| compound | space group | case | functional | remark | result |
|---|---|---|---|---|---|
| La$_3$TiBi$_5$ | No. 193 | r2SCAN structure | HSE06 | without dispersion, so weakly bound layers or chains may lie too far apart | specific Sharvin conductance, (0001) plane 0.293 ×10¹⁵ S/m²; specific Sharvin conductance, (10$\bar{1}$0) plane 0.144 ×10¹⁵ S/m²; specific Sharvin conductance, (11$\bar{2}$0) plane 0.145 ×10¹⁵ S/m²; specific Sharvin conductance, (10$\bar{1}$1) plane 0.264 ×10¹⁵ S/m² |
| a-Si$_2$N$_2$O (NH$_2$: 1.7 nm⁻², OH: 3.4 nm⁻², NH: 3.4 nm⁻²) | - | reaction PH2(tBu) → C4H10P* + H* (by P-H scission, with the H going to the surface's N or O, opening one of the surface's Si-N bonds; PH2(tBu) = (tert-butyl)phosphine), 1.18 nm² cell | r2SCAN+rVV10 | one patch of a glass that a learned potential made; the slab has a lower form | Bader partial charge on the reacting N atom in the transition-state structure -2.23 e; Bader partial charge on the reacting Si atom in the transition-state structure 3.11 e; Bader partial charge on the reacting P atom in the transition-state structure 0.83 e; Bader partial charge on the reacting H atom in the transition-state structure 0.02 e |
| a-HfO$_2$ (6.7 OH/nm²) | - | reaction O-H* + Hf(MeCp)2Me(OMe) → O-Hf(MeCp)2(OMe)* + CH4 (Hf(MeCp)2Me(OMe) = methoxo(methyl)bis(methylcyclopentadienyl)hafnium) at a full inhibitor layer of bis(dimethylamino)dimethylsilane (bound by SiMe2(NMe2)2 + H* → SiC4H12N* + C2H7N; 1.7 per nm²), 1.19 nm² cell | ωB97M-V//r2SCAN+rVV10 | not checked against measurements; a surface atom is drawn up, over an unknown barrier; one patch of a glass that a learned potential made; the separated products may be too high | reaction energy to the fully separated products, referenced to the separated reactants -0.77 eV |
| delta-Ni$_3$Sb | - | r2SCAN structure, axes a < c < b | HSE06 + Boltzmann transport with a constant mean free path | the same calculation in r2SCAN missed its lab check | apparent charge-carrier density from the modulus of the mean Hall constant at 295 K 32.7 ×10²² cm⁻³; Hall mobility per nanometre of carrier mean free path (T = 295 K) 0.225 cm² V⁻¹ s⁻¹ |
| solid Al(NMe3)H3 | - | molecular crystal, space group R3m, 1 formula unit per primitive cell, hypothetical packing copied from the Ga analogue | rev-vdW-DF2 | this method missed its lab check on differences between like compounds; the crystal has an imaginary mode | ΔE$_{ZPE}$ (gas minus crystal) -1.7 kJ mol⁻¹ |
| incorporated water (one molecule, as H2O or two hydroxyls) in amorphous In-Ga-Zn-O with [In]:[Ga]:[Zn] = 1:2:1 | - | at a site beside a void where it rests at charge 0 as two hydroxyls, with O bonded to Ga at 1.83 Å, In at 2.09 Å, and O bonded to In at 2.13 Å, In at 2.28 Å, Fermi level at the conduction band minimum, against water vapour | r²SCAN | a learned potential made the glass; not checked against measurements, and a related check on crystals missed; without dispersion; one site in one model | defect formation energy, q = 0 -1.39 eV |
| Si on Ga's site with added H near the interface of amorphous SiO2 on amorphous InGaZnO4 (model 2) | - | 4.2 Å into the amorphous InGaZnO4 from interface 1 | r²SCAN | one site in one model; not checked against measurements | energy of reaction for passivation, atoms referenced to H$_2$ molecules, Fermi energy at midgap of a-InGaZnO$_4$ (negative = exothermic) -1.01 eV |
| MgO(100) (clean surface) | - | surface Mg atom (bonded to 5 O, and to Cl of the adsorbate; level with the adsorbate-free surface's top heavy atom) beside intact adsorbed SiMe3Cl, coverage 0.71 per nm² | PBEsol ΔSCF on r2SCAN+rVV10 geometries | its lab check passed, but had no case like this; at best metastable, as a reacted form is lower | Mg 2p3/2 chemical shift referenced to the substrate's own Mg 2p3/2 line 0.60 eV |
| aqueous-phase conversion of [TeO(OH)$_5$]⁻ to [TeO(C$_2$H$_3$O$_2$)(OH)$_4$]⁻ by C$_2$H$_4$O$_2$ with release of H$_2$O | - | ligand, in any protonation state: acetate | ωB97M-V/C-PCM//B3LYP-D4 with no outer waters | not checked against measurements, and ωB97M-V/SMD's mean absolute error on binding constants is 8.1 log units | logarithmic equilibrium constant log K at 25 °C -0.2 |
| HF/Ir(111) | - | - | rev-vdW-DF2 | - | change in zero-point energy upon adsorption 0.02 eV; net atoms-in-molecules (AIM) charge of the adsorbate -0.07 e; adsorption-induced work function change at a coverage of one adsorbate per 1.03 nm² 0.62 eV; largest harmonic frequency of the adsorbed species 3611 cm^-1 |
| otherwise clean Ge(001)-2×1 | - | reaction SiH2Cl* → SiH2* + Cl* (decomposition of an adsorbed fragment; the group's Cl moves to a surface Ge atom that is three or more bonds from its site, and its Si atom bonds to a surface Ge atom that is two bonds from its site) at the two atoms of one dimer (Ge-SiH2Cl and Ge-Cl), 2.56 nm² cell | RPBE//r2SCAN+rVV10 | not checked against measurements; a state with two lone dangling bonds may have a lower, spin-polarized form; other bonds change too | reaction energy (ΔE$_{rxn}$) 0.79 eV |
| the reaction CH3C(O)CHCCH2* → CH3CCHCCH2* + O* on Al/Sc-terminated Al3Sc(111) | - | - | optB88-vdW//rev-vdW-DF2 | not checked against measurements | reaction energy E$_{rxn}$, non-interacting separate adsorbates -1.53 eV |
| gaseous WH(O)(OH)Cl2 | - | - | ωB97X-D3(BJ) | - | electric dipole magnitude 3.17 D |
| low-density a-InGaZnO$_4$ (ρ = 4.75 g/cm³) | - | O atom (bonded to 1 In, 1 Ga and 1 Zn; 2.64 Å from the defect) at an O vacancy holding one H (charge +1; as H on metal; the missing O was bonded to 2 Ga and 1 Zn; nearest metals Zn at 2.0 Å, Ga at 2.5 Å, Ga at 3.3 Å, In at 3.6 Å and In at 3.7 Å) | r²SCAN | not checked against measurements; a learned potential made the glass; includes a lasting rearrangement of the glass; without the cell's charged background, about 0.2 eV higher per unit of positive charge; with the core hole its sign may differ | initial-state O 1s core-level shift (CLS) from the mean O binding energy in the defect-free film 0.57 eV; initial-state ΔBE(O 1s) vs. the same atom without the defect -0.05 eV |
| bare copper(111) | - | reaction HfCl4 → HfCl3* + Cl* at a full inhibitor layer of benzotriazole (bound by benzotriazole → C6H4N3* + ½ H2; 4.7 per nm²), 1.48 nm² cell, gas at 10 Pa | transition-state theory on optB88-vdW//r2SCAN+rVV10 | not checked against measurements; from a constrained structure, not a true saddle; the product can fall back, so it assumes a further step that takes 1 s; with estimated vibrations | log10(net TOF / s⁻¹) at 150 °C, without competing reactions -39.1; log10(net TOF / s⁻¹) at 250 °C, without competing reactions -33.9; log10(net TOF / s⁻¹) at 350 °C, without competing reactions -30.4 |
| a-In–Ga–Zn–O with cation ratio In:Ga:Zn = 1:3:2 | - | O atom (bonded to 2 Ga and 1 Zn; 3.38 Å from the defect) at an O vacancy (charge +2; the missing O was bonded to 1 In, 1 Ga and 1 Zn; nearest metals Zn at 2.4 Å, In at 2.5 Å, Ga at 2.8 Å, Zn at 3.1 Å and Zn at 3.3 Å) | LAK on r2SCAN geometries | such values missed their lab check; a learned potential made the glass | ¹⁷O NMR quadrupolar coupling parameter C_Q 3.76 MHz |